Calculated properties

Calculations on the reaction O-H* + Sn(NMe2)4 → O-Sn(NMe2)3* + HNMe2 (first ligand exchange) on hydroxylated anatase TiO₂(001) surface with a terminal OH density of 4.7 nm⁻² (surface cell area 1.28 nm²) with ωB97M-V//r2SCAN+rVV10 (remark: r2SCAN+rVV10 missed its lab check on barriers; a barrierless path may exist; a higher saddle may lie on the way; the saddle covers only a later part of the step) yield an activation barrier (from the start of the path) of 0.16 eV and a transition-state energy (relative to the separated reactants) of -1.47 eV. With DD-PBE0 on r2SCAN+rVV10 geometries, we obtain for rutile-phase TiO₂ containing 1 P in place of Ti and 1 N in place of O per 16 formula units (most stable of the configurations tested, unstressed, monoclinic Cm) (remark: not checked against measurements; the rutile cell is partly reconstructed; the rutile cell can't hold a distortion that may lower it) a theoretical band gap of 3.24 eV. With PBE0-D3(BJ)/SMD//B3LYP-D4, we obtain for the aqueous cleavage of the Si-O bond of SiH(GeH3)2-OH (a cluster model of SiGe) by water (3 further explicit waters, in pure water, associative path) (remark: this method missed its lab check) a Gibbs energy barrier at 25 °C (largest rise from the reactants or any minimum reached first) of 82.4 kJ/mol and a log10 of the Eyring rate per bond in s⁻¹ (25 °C, in pure water) of -1.6. With ωB97M-V/SMD//B3LYP-D4, we obtain for the aqueous cleavage of the Si-C bond of SiF₃-CH₂F (a cluster model of a low-k film, as made or after a plasma) by water (3 additional explicit water molecules, pure water, associative mechanism) (remark: this method missed its lab check) a Gibbs energy barrier at 25 °C (largest rise from the reactants or any minimum reached first) of 130.2 kJ/mol and a log10 of the Eyring rate per bond in s⁻¹ (25 °C, in pure water) of -10.0.